| formula | symmetry | system | functional | ionization potential (IP) [eV] |
|---|---|---|---|---|
| In3Al2As2Sb3 | R3m | (11-20) surface, 6.7 Å film | revPBE+D3(BJ) | 4.71 |
| wurtzite InN | P63mc | (10-10) surface, 6.1 Å film | LDA | 5.44 |
| Ge (001) surface | P43212 | d_slab = 8.9 Å, hydrogen termination | PBE | 5.14 |
| Y2TeO6 (10-11) surface | R-3 | 14.7 Å thick film | PBEsol | 6.00 |
| C | - | O on a lattice site in a sheet, 1/32 substitution | LDA | 4.28 |
| 2H-WTe2 | - | 2D form, 3-layer stack | rVV10 | 4.77 |
| Al5GaN6 (10-10) surface | P31m | 9.4 Å thick film | PBE+D3 | 5.87 |
| LiAsSe2 (110) surface | C2/m | 16.3 Å thick film | PBEsol | 5.03 |